Calculated properties

TlMnCrO4 (P21/m); r2SCAN+rVV10; G 34 GPa; Young's modulus 89 GPa
CaMgP2Se6 (R3); r2SCAN+rVV10; calculated band gap 2.5 eV